[DFT-r2SCAN] CaAuF5 (P-1): decomposition energy per F2 released = 3.30 eV per molecule, mass of F2 liberated in step 1 per unit mass of starting material = 17.2 %
[DFT-r2SCAN] silver zinc fluoride (AgZnF5) (P-1, #2): decomposition energy per F2 released = 1.38 eV per molecule, mass of F2 liberated in step 1 per unit mass of starting material = 3.5 %
[r2SCAN+U] cesium rubidium cobalt fluoride (Cs2RbCoF6) (Fm-3m, #225): decomposition energy per F2 released = 5.13 eV per molecule, mass of F2 liberated in step 1 per unit mass of starting material = 3.6 %
[DFT-r2SCAN] barium silver fluoride (BaAgF4) (I4/mcm, #140): decomposition energy per F2 released = 3.43 eV per molecule, mass of F2 liberated in step 1 per unit mass of starting material = 3.9 %
[r2SCAN+U] caesium hexafluorocobaltate(IV) (Fm-3m, #225): decomposition energy per F2 released = 2.43 eV per molecule, mass of F2 liberated in step 1 per unit mass of starting material = 4.3 %
[DFT-r2SCAN] rubidium silver fluoride (RbAg2F7) (Pnma, #62): decomposition energy per F2 released = 1.11 eV per molecule, mass of F2 liberated in step 1 per unit mass of starting material = 2.2 %
[DFT-r2SCAN] cesium silver fluoride (Cs2AgF6) (I4/mmm, #139): decomposition energy per F2 released = 2.03 eV per molecule, mass of F2 liberated in step 1 per unit mass of starting material = 7.8 %
[DFT-r2SCAN] potassium rhodium fluoride (KRhF6) (R-3, #148): decomposition energy per F2 released = 2.30 eV per molecule, mass of F2 liberated in step 1 per unit mass of starting material = 7.4 %
[DFT-r2SCAN] copper tin fluoride (CuSnF7) (I4mm, #107): decomposition energy per F2 released = 1.28 eV per molecule, mass of F2 liberated in step 1 per unit mass of starting material = 6.0 %
[a search for the first decomposition (r2SCAN+rVV10), in part estimated by learned potentials] BaCrF6 (R-3m): decomposition energy per F2 released = 3.73 eV per molecule, mass of F2 liberated in step 1 per unit mass of starting material = 6.3 %
[r2SCAN+U] dipotassium hexafluoronickelate (Fm-3m, #225), species: F2: decomposition energy per F2 released = 2.40 eV per molecule, mass of F2 liberated in step 1 per unit mass of starting material = 15.1 %
[r2SCAN+U] potassium barium cobalt fluoride (KBaCoF6) (F-43m, #216): decomposition energy per F2 released = 3.82 eV per molecule, mass of F2 liberated in step 1 per unit mass of starting material = 5.4 %